{"compound": "TlCaCl₃", "space_group": "Cmcm", "method": "r2SCAN+rVV10 shifted to the HSE06 gap", "refractive index at long wavelengths": 1.87, "electronic permittivity": 3.51, "refractive index at 589 nm": 1.91, "birefringence at long wavelengths": 0.008, "birefringence at 589 nm": 0.010, "Abbe number": 30}